Computed values

compound & symmetry & system & method & ballistic conductance per area (across the (0001) plane) [×10¹⁵ S/m²] & ballistic conductance per area (across the (10-10) plane) [×10¹⁵ S/m²] & ballistic conductance per area (across the (11-20) plane) [×10¹⁵ S/m²] & ballistic conductance per area (across the (10-11) plane) [×10¹⁵ S/m²] \\
\hline
NiWP$_2$ & P6$_3$/mmc & r2SCAN-relaxed structure & DFT (PBEsol) & 0.383 & 0.374 & 0.369 & 0.378 \\